DFT results

compound; system; theory; remark; ¹⁷O NMR quadrupolar coupling parameter C_Q [MHz]; electric field gradient asymmetry parameter
underdense amorphous InGaZnO4 of density 4.75 g/cm³; "O atom (neighbours Zn at 1.82 Å (which has 3 O), Ga at 1.84 Å (4 O), Zn at 1.94 Å (4 O); 2.92 Å from the defect) at an O vacancy holding one H (charge -1; as H on metal; the missing O was bonded to 1 Ga and 2 Zn; nearest metals Ga at 1.8 Å, Zn at 2.3 Å, Zn at 2.7 Å, In at 3.1 Å and Ga at 3.8 Å)"; r²SCAN; "such values missed their lab check; a learned potential made the glass; metals trap two of the electrons, and in HSE06 such forms are almost never as stable as charge +1"; 4.51; 0.48